First-principles data

r²SCAN gives HfO2 (polar orthorhombic Pca2₁) doped with La on 6.25% of the cation sublattice and charge-balanced by vacancies on 1.56% of O sites (stress-free, one Hf30La2O63 SQS, most favourable unconstrained ferroelectric reversal path identified in a cell of 32 f.u.) (remark: not checked against measurements) a ferroelectric switching energy barrier of 49.4 meV per formula unit.
HSE06 on r²SCAN+rVV10 geometries gives Hf0.5Zr0.5O2 (polar orthorhombic Pca2₁) doped with Mn on 6.25% of the cation sublattice and charge-balanced by vacancies on 3.12% of O sites (zero external stress, one special quasi-random Hf15Zr15Mn2O62 cell, domain-wall-free switching with interchange of the spacer and polar layers) (remark: not checked against measurements) a ferroelectric switching energy barrier of 56.4 meV per formula unit.
LDA gives wurtzite Al0.75Sc0.25N with La on 16.7% of the cation sites ((0001) film at +1% biaxial strain, one quasi-random Al28Sc12La8N48 cell, uniform polarization reversal through the layered hexagonal structure) (remark: not checked against measurements) a ferroelectric switching energy barrier of 227.5 meV per formula unit, an energy offset of the reversed-polarization state from the starting state, without dopant migration of -5.1 meV per formula unit and a spontaneous polarisation along c, taken as half the switched charge of 97.7 μC/cm2.
HSE06 on r²SCAN+rVV10 geometries predicts that ZrO2 (polar orthorhombic Pca2₁) doped with Ca on 6.25% of the cation sublattice and charge-balanced by vacancies on 3.12% of O sites (σ = 0, Zr30Ca2O62 SQS (one configuration), homogeneous P reversal through Pbcm, O anions traversing the metal planes) (remark: not checked against measurements; the polar phase is strongly distorted) has a ferroelectric switching energy barrier of 180.5 meV per formula unit.
GGA-PBEsol gives polar orthorhombic (Pca21) ZrO2 with Sc on 6.25% of the cation sites and compensating vacancies on 1.56% of the O sites ((001) film at +1% biaxial strain, one quasi-random Zr30Sc2O63 cell, lowest unconstrained path found for polarization reversal in 32 formula units) (remark: not checked against measurements; the path passes a structure below both polar states) a ferroelectric switching energy barrier of 22.1 meV per formula unit.
LDA gives wurtzite-structure ZnO with 25% of its cation sites occupied by Sr (no applied stress, one quasirandom Zn36Sr12O48 supercell, single-domain homogeneous reversal by way of the h-BN-type structure) (remark: not checked against measurements) a ferroelectric switching energy barrier of 144.4 meV per formula unit, an energy offset of the reversed-polarization state from the starting state, without dopant migration of 10.4 meV per formula unit and a spontaneous polarisation along c, taken as half the switched charge of 74.2 μC/cm2.
LDA gives Ge-doped wurtzite GaN with Ge on 12.5% of cation sites and charge-compensating vacancies on 4.17% of cation sites (stress-free, one Ga40Ge6N48 SQS, most favourable unconstrained ferroelectric reversal path identified in a cell of 48 f.u.) (remark: not checked against measurements) a ferroelectric switching energy barrier of 107.2 meV per formula unit.
HSE06 on r²SCAN+rVV10 geometries predicts that wurtzite-structure GaN with 33.3% of its cation sites occupied by Gd (no applied stress, one quasirandom Ga32Gd16N48 supercell, single-domain homogeneous reversal by way of the h-BN-type structure) (remark: not checked against measurements) has a ferroelectric switching energy barrier of 277.7 meV per formula unit.
LDA predicts that polar orthorhombic (Pca21) ZrO2 with Ti on 6.25% of the cation sites ((111) film at -2% biaxial strain, one quasi-random Zr30Ti2O64 cell, uniform polarization reversal through the tetragonal structure) (remark: not checked against measurements) has a ferroelectric switching energy barrier of 33.1 meV per formula unit, an energy offset of the reversed-polarization state from the starting state, without dopant migration of -1.2 meV per formula unit and a spontaneous polarisation along c, taken as half the switched charge of 61.2 μC/cm2.
GGA-PBEsol gives wurtzite-structure Ga0.75Sc0.25N with 4.17% of its cation sites occupied by Gd (no applied stress, one quasirandom Ga34Sc12Gd2N48 supercell, single-domain homogeneous reversal by way of the h-BN-type structure) (remark: not checked against measurements) a ferroelectric switching energy barrier of 227.1 meV per formula unit and an energy offset of the reversed-polarization state from the starting state, without dopant migration of 4.0 meV per formula unit.
r²SCAN predicts that wurtzite-structure ZnO with 16.7% of its cation sites occupied by Mg (Zn40Mg8O48 SQS (one configuration), (0001) film strained biaxially by +1%, homogeneous +P to -P or reverse switching through the layered hexagonal structure) (remark: not checked against measurements) has a ferroelectric switching energy barrier of 175.5 meV per formula unit and an energy offset of the reversed-polarization state from the starting state, without dopant migration of -0.1 meV per formula unit.
GGA-PBEsol gives wurtzite Al0.67Sc0.33N with Mg on 2.08% of the cation sites and Ti on 2.08% of the cation sites (stress-free, one quasi-random Al30Sc16TiMgN48 cell, uniform polarization reversal through the layered hexagonal structure) (remark: not checked against measurements) a ferroelectric switching energy barrier of 41.9 meV per formula unit, an energy offset of the reversed-polarization state from the starting state, without dopant migration of 5.9 meV per formula unit and a spontaneous polarisation along c, taken as half the switched charge of 105.8 μC/cm2.
GGA-PBEsol gives polar orthorhombic (Pca21) HfO2 with Ba on 3.12% of the cation sites and compensating vacancies on 1.56% of the O sites ((001) film at +2% biaxial strain, one quasi-random Hf31BaO63 cell, uniform polarization reversal with oxygen crossing the cation planes, through Pbcm) (remark: not checked against measurements) a ferroelectric switching energy barrier of 164.1 meV per formula unit, an energy offset of the reversed-polarization state from the starting state, without dopant migration of -0.1 meV per formula unit and a spontaneous polarisation along c, taken as half the switched charge of 68.2 μC/cm2.
LDA predicts that wurtzite-structure Al0.75Sc0.25N with 8.33% of its cation sites occupied by La (Al32Sc12La4N48 SQS (one configuration), (0001) film strained biaxially by +1%, homogeneous +P to -P or reverse switching through the layered hexagonal structure) (remark: not checked against measurements) has a ferroelectric switching energy barrier of 240.3 meV per formula unit, an energy offset of the reversed-polarization state from the starting state, without dopant migration of 23.9 meV per formula unit and a spontaneous polarisation along c, taken as half the switched charge of 103.8 μC/cm2.
HSE06 on r²SCAN+rVV10 geometries gives ZrO2 (polar orthorhombic Pca2₁) doped with Sr on 3.12% of the cation sublattice and charge-balanced by vacancies on 1.56% of O sites ((111)-oriented film at +3% epitaxial strain, biaxial, one Zr31SrO63 special quasirandom structure, uniform switching in which polar layers become spacers and vice versa) (remark: not checked against measurements) a ferroelectric switching energy barrier of 14.5 meV per formula unit.
r²SCAN gives wurtzite Ga0.75Sc0.25N with Gd on 12.5% of the cation sites (stress-free, one quasi-random Ga30Sc12Gd6N48 cell, uniform polarization reversal through the layered hexagonal structure) (remark: not checked against measurements) a ferroelectric switching energy barrier of 209.9 meV per formula unit and an energy offset of the reversed-polarization state from the starting state, without dopant migration of 3.4 meV per formula unit.
GGA-PBEsol predicts that (Ca, Si)-codoped w-AlN with Ca on 8.33% and Si on 8.33% of cation sites (Al40Ca4Si4N48 SQS (one configuration), (0001) film strained biaxially by -1%, homogeneous +P to -P or reverse switching through the layered hexagonal structure) (remark: not checked against measurements) has a ferroelectric switching energy barrier of 498.3 meV per formula unit, an energy offset of the reversed-polarization state from the starting state, without dopant migration of 1.5 meV per formula unit and a spontaneous polarisation along c, taken as half the switched charge of 136.5 μC/cm2.
LDA predicts that Hf0.5Zr0.5O2 (polar orthorhombic Pca2₁) doped with Lu on 6.25% of the cation sublattice and charge-balanced by vacancies on 1.56% of O sites (stress-free, one Hf15Zr15Lu2O63 SQS, most favourable unconstrained ferroelectric reversal path identified in a cell of 32 f.u.) (remark: not checked against measurements) has a ferroelectric switching energy barrier of 34.9 meV per formula unit.
HSE06 on r²SCAN+rVV10 geometries gives Hf0.5Zr0.5O2 doped with 12.5% Mo (cation-site basis) in the polar orthorhombic Pca2_1 phase, with 6.25% cation vacancies (cation-site basis) as charge compensation (stress-free, one Zr14Hf12Mo4O64 SQS, most favourable unconstrained ferroelectric reversal path identified in a cell of 32 f.u.) (remark: not checked against measurements) a ferroelectric switching energy barrier of 36.2 meV per formula unit.
LDA gives polar orthorhombic (Pca21) HfO2 with Al on 12.5% of the cation sites, Ti on 6.25% of the cation sites and compensating vacancies on 3.12% of the O sites (stress-free, one quasi-random Hf26Al4Ti2O62 cell, uniform polarization reversal with oxygen crossing the cation planes, through Pbcm) (remark: not checked against measurements; the polar phase is strongly distorted) a ferroelectric switching energy barrier of 156.4 meV per formula unit, an energy offset of the reversed-polarization state from the starting state, without dopant migration of 38.1 meV per formula unit and a spontaneous polarisation along c, taken as half the switched charge of 81.3 μC/cm2.
HSE06 on r²SCAN+rVV10 geometries predicts that wurtzite-structure GaN with 16.7% of its cation sites occupied by Sc (film orientation (0001), 0% biaxial strain, single quasi-random Ga40Sc8N48 supercell, lowest unconstrained path located for switching 48 formula units) (remark: not checked against measurements) has a ferroelectric switching energy barrier of 96.7 meV per formula unit.
GGA-PBEsol gives HfO2 (polar orthorhombic Pca2₁) doped with Mg on 3.12% of the cation sublattice and charge-balanced by vacancies on 1.56% of O sites (uniform switching through the tetragonal structure, (111) film, ε_biax = -2%, one quasirandom Hf31MgO63 cell) (remark: not checked against measurements) a ferroelectric switching energy barrier of 54.6 meV per formula unit, an energy offset of the reversed-polarization state from the starting state, without dopant migration of 11.5 meV per formula unit and a spontaneous polarisation along c, taken as half the switched charge of 53.5 μC/cm2.
HSE06 on r²SCAN+rVV10 geometries predicts that Pca2₁ HfO2 with La on 6.25% and Mo on 3.12% of the cation sites (fully relaxed, one Hf29La2MoO64 SQS, uniform switching through the tetragonal P4_2/nmc structure) (remark: not checked against measurements) has a ferroelectric switching energy barrier of 42.2 meV per formula unit.
r²SCAN+rVV10 predicts that polar Pca21 HfO2 containing 6.25 Al atoms per 100 cation sites and 1.56 compensating vacancies per 100 O sites (dopants successively filling adjacent cation sheets normal to [001]) (zero stress, Hf30Al2O63 supercell, homogeneous switching with the polar and spacer layers exchanging roles) (remark: not checked against measurements; another path to the same state is lower) has a ferroelectric switching energy barrier of 76.4 meV per formula unit.
HSE06 on r²SCAN+rVV10 geometries predicts that (Ca, Hf)-codoped w-GaN with Ca on 12.5% and Hf on 12.5% of cation sites (stress-free, one Ga36Ca6Hf6N48 SQS, most favourable unconstrained ferroelectric reversal path identified in a cell of 48 f.u.) (remark: not checked against measurements) has a ferroelectric switching energy barrier of 69.8 meV per formula unit.
LDA gives polar orthorhombic (Pca21) ZrO2 with Gd on 12.5% of the cation sites and Ta on 12.5% of the cation sites (stress-free, one quasi-random Zr24Gd4Ta4O64 cell, uniform polarization reversal with oxygen crossing the cation planes, through Pbcm) (remark: not checked against measurements) a ferroelectric switching energy barrier of 119.0 meV per formula unit, an energy offset of the reversed-polarization state from the starting state, without dopant migration of 0.4 meV per formula unit and a spontaneous polarisation along c, taken as half the switched charge of 66.3 μC/cm2.
LDA predicts that Ce-substituted Pca2₁ ZrO2, 12.5% of cation sites (fully relaxed, one Zr28Ce4O64 SQS, uniform switching through the tetragonal P4_2/nmc structure) (remark: not checked against measurements) has a ferroelectric switching energy barrier of 18.5 meV per formula unit, an energy offset of the reversed-polarization state from the starting state, without dopant migration of 3.2 meV per formula unit and a spontaneous polarisation along c, taken as half the switched charge of 49.3 μC/cm2.
r²SCAN+rVV10 predicts that polar orthorhombic (Pca21) HfO2 with Mo on 6.25% of the cation sites and compensating vacancies on 3.12% of the cation sites (stress-free, one quasi-random Hf29Mo2O64 cell, uniform polarization reversal through the tetragonal structure) (remark: not checked against measurements; the tetragonal structure is distorted) has a ferroelectric switching energy barrier of 64.5 meV per formula unit, an energy offset of the reversed-polarization state from the starting state, without dopant migration of 5.2 meV per formula unit and a spontaneous polarisation along c, taken as half the switched charge of 54.0 μC/cm2.
HSE06 on r²SCAN+rVV10 geometries predicts that (Ca, Zr)-codoped w-GaN with Ca on 4.17% and Zr on 4.17% of cation sites (no applied stress, one quasirandom Ga44Ca2Zr2N48 supercell, single-domain homogeneous reversal by way of the h-BN-type structure) (remark: not checked against measurements) has a ferroelectric switching energy barrier of 413.0 meV per formula unit.
LDA predicts that ZrO2 (polar orthorhombic Pca2₁) doped with Ba on 3.12% of the cation sublattice and charge-balanced by vacancies on 1.56% of O sites (film orientation (111), 0% biaxial strain, single quasi-random Zr31BaO63 supercell, lowest unconstrained path located for switching 32 formula units) (remark: not checked against measurements) has a ferroelectric switching energy barrier of 47.0 meV per formula unit.
r²SCAN+rVV10 predicts that wurtzite-structure AlN with 41.7% of its cation sites occupied by Sc (Al28Sc20N48 SQS (one configuration), (0001) film strained biaxially by -2%, homogeneous +P to -P or reverse switching through the layered hexagonal structure) (remark: not checked against measurements) has a ferroelectric switching energy barrier of 311.7 meV per formula unit and an energy offset of the reversed-polarization state from the starting state, without dopant migration of -2.8 meV per formula unit.
r²SCAN predicts that polar orthorhombic (space group No. 29) ZrO2 co-substituted with Y (6.25% of cation sites) and Ce (3.12% of cation sites) plus compensating O-site vacancies (1.56% of O sites) (σ = 0, Zr29Y2CeO63 SQS (one configuration), homogeneous P reversal through Pbcm, O anions traversing the metal planes) (remark: not checked against measurements) has a ferroelectric switching energy barrier of 142.8 meV per formula unit, an energy offset of the reversed-polarization state from the starting state, without dopant migration of 13.3 meV per formula unit and a spontaneous polarisation along c, taken as half the switched charge of 69.4 μC/cm2.